Simulation summary

GaMgPt2 (11-20) (P63/mmc), 10.6 Å film / r2SCAN / mean NN distance: 2.591 Å / slab thickness between the outermost nuclei: 8.377 Å / shortest interatomic distance d_min: 2.519 Å
AlMo (110) (Fd-3m), 4.4 Å film / r2SCAN / mean NN distance: 2.554 Å / slab thickness between the outermost nuclei: 2.316 Å / shortest interatomic distance d_min: 2.456 Å
Pt2SSe3 (Cm), 2D sheet, 2 layers / r²SCAN+D3(BJ) / mean NN distance: 2.459 Å / thickness between the outermost atoms: 8.192 Å / mean interlayer spacing ⟨d⟩: 5.382 Å
F6KOs (11-20) (R-3), 3.8 Å film / r2SCAN / mean NN distance: 1.988 Å / slab thickness between the outermost nuclei: 2.625 Å / shortest interatomic distance d_min: 1.897 Å
NbMoAl6 (C2/m), (010) surface, 7.7 Å film / r2SCAN / mean NN distance: 2.639 Å / slab thickness between the outermost nuclei: 5.840 Å / shortest interatomic distance d_min: 2.533 Å
Ga5MnSc6 (001) (Immm), 6.9 Å film / r2SCAN / mean NN distance: 2.837 Å / slab thickness between the outermost nuclei: 4.720 Å / shortest interatomic distance d_min: 2.818 Å
monoclinic GeO2 (001) (P21/c), 4.4 Å film / HSE06 / mean NN distance: 1.737 Å / slab thickness between the outermost nuclei: 4.435 Å / shortest interatomic distance d_min: 1.691 Å
AuCaCuGe2 (100) (I-4m2), 10.6 Å film / r2SCAN / mean NN distance: 2.604 Å / slab thickness between the outermost nuclei: 9.334 Å / shortest interatomic distance d_min: 2.436 Å
InSiTe3 (P-31m), 2D sheet, 1 layer / HSE06+D3 / mean NN distance: 2.563 Å / thickness between the outermost atoms: 3.772 Å / lattice parameter along the a axis: 7.055 Å
Ba2Ir2BGe2 (C2/m), (010) surface, 6.4 Å film / r2SCAN / mean NN distance: 2.402 Å / slab thickness between the outermost nuclei: 4.586 Å / shortest interatomic distance d_min: 1.920 Å
K2PbSSe (010) (P21/m), 4.3 Å film / HSE06 / mean NN distance: 2.787 Å / slab thickness between the outermost nuclei: 3.623 Å / shortest interatomic distance d_min: 2.528 Å
CuAl5, (110) film, about 9 Å thick ({111} on the underlying cubic axes), with Ga for the outermost Al / PBEsol / mean NN distance: 2.655 Å / thickness between the outermost atoms: 6.873 Å / distance from a substituted site to the nearest host atom in the film: 2.661 Å
Al4InSb5 (100) (I-4), 4.9 Å film / PBEsol / mean NN distance: 2.799 Å / slab thickness between the outermost nuclei: 4.249 Å / shortest interatomic distance d_min: 2.706 Å
orthorhombic NiSi (001) (Pnma), 13.8 Å film / r2SCAN / mean NN distance: 2.263 Å / slab thickness between the outermost nuclei: 12.60 Å / shortest interatomic distance d_min: 2.238 Å
Al6Cu2RuW (010) (Amm2), 4.3 Å film / r2SCAN / mean NN distance: 2.509 Å / slab thickness between the outermost nuclei: 3.349 Å / shortest interatomic distance d_min: 2.421 Å
AuMg2Rh (110) (Fm-3m), 6.7 Å film / r2SCAN / mean NN distance: 2.684 Å / slab thickness between the outermost nuclei: 4.703 Å / shortest interatomic distance d_min: 2.610 Å
Co3Sc2Si (10-10) (P63/mmc), 4.3 Å film / PBEsol / mean NN distance: 2.419 Å / slab thickness between the outermost nuclei: 3.105 Å / shortest interatomic distance d_min: 2.293 Å
Ag3Ba2In6 (10-10) (P-62m), 7.4 Å film / r2SCAN / mean NN distance: 2.902 Å / slab thickness between the outermost nuclei: 5.068 Å / shortest interatomic distance d_min: 2.658 Å
DyCuSn (P63mc), (11-20) surface, 4.5 Å film / PBEsol / mean NN distance: 2.648 Å / slab thickness between the outermost nuclei: 2.480 Å / shortest interatomic distance d_min: 2.640 Å
Mg3S2Se (Cc), (010) surface, 18.3 Å film / HSE06 / mean NN distance: 2.446 Å / slab thickness between the outermost nuclei: 16.61 Å / shortest interatomic distance d_min: 2.356 Å
ZrNb2Mo2 (Cmcm), (001) surface, 7.0 Å film / r2SCAN / mean NN distance: 2.698 Å / slab thickness between the outermost nuclei: 4.710 Å / shortest interatomic distance d_min: 2.597 Å
Sc3SiTe2 (010) (C2/m), 12.0 Å film / r2SCAN / mean NN distance: 2.752 Å / slab thickness between the outermost nuclei: 10.42 Å / shortest interatomic distance d_min: 2.664 Å
AlGe2V8 (001) (C2/m), 5.6 Å film / r2SCAN / mean NN distance: 2.473 Å / slab thickness between the outermost nuclei: 4.879 Å / shortest interatomic distance d_min: 2.394 Å
Pd4Te (100) (Fdd2), 9.6 Å film / PBEsol / mean NN distance: 2.652 Å / slab thickness between the outermost nuclei: 8.018 Å / shortest interatomic distance d_min: 2.587 Å